Calculated properties

According to AM05, cubic IrMoNbTi (F-43m) has an E_f of -0.49 eV atom⁻¹.

According to r2SCAN, rhombohedral ordered In0.75Al0.25P (R3m) has an E_f of -0.45 eV atom⁻¹.

According to r2SCAN+rVV10, rhombohedral Ti6CSb (R-3) has an E_f of -0.49 eV atom⁻¹.

According to r2SCAN, tetragonal Nb3TiZr4Ge4 (I-42m) has an E_f of -0.78 eV atom⁻¹.

At the PBEsol level, tetragonal BaKSb (P4/nmm) shows an E_f of -0.69 eV atom⁻¹.

According to PBEsol, monoclinic AgBSe2 (Cc) has an E_f of 0.00 eV atom⁻¹.

At the SOGGA level, cubic Cu4RhSc (F-43m) shows an E_f of -0.25 eV atom⁻¹.

According to r2SCAN, rhombohedral ZnCd4STe4 (R3m) has an E_f of -0.58 eV atom⁻¹.